Computed values

interstitial Si near the interface of SiO2 on Si3N4, 0.5 Å into the amorphous SiO2 from interface 1, bonded to 1 N + 3 O at charge +2, bonded to 1 O + 1 Si at charge -1 by HISS (remark: one site in one model; shallow levels aren't counted; includes a wider rearrangement of the stack; probably a metastable form; the defect moves or rebonds away from this site) -> stable charge state q at E_F = E_V (amorphous Si3N4) 2 e